isolated Co atom adsorbed at the B-type ledge of Al(111) (triangular microfacet geometry) by r2SCAN+rVV10 (remark: this method missed its lab check on barriers; the adatom is metastable, as it's lower once it enters or rearranges the surface; it may sink or react before it hops; a lower route may have been missed) -> energy barrier for hops parallel to the step, at its lower edge 0.584 eV